{"formula": "Ge", "sg": "Fd-3m, No. 227", "case": "substitutional Pb on the Ge site at the 90° Shockley partial dislocation, Burgers vector 1/6⟨112⟩, line along ⟨110⟩, glide plane (111), core structure: glide set, with the double-period reconstruction, one defect per 16.1 Å of line", "xc": "r2SCAN meta-GGA", "nearest-neighbor distance of Pb at the dislocation core, charge state 0 [Å]": 2.68, "Loewdin partial charge of the lead atom at the dislocation core, for overall defect charge 0 [e]": 0.17, "distance r from the core center, most stable site, charge state 0 [Å]": 4.2, "excess Voronoi cell volume in the defect-free core at its preferred segregation site (charge state 0) [%]": 7.2}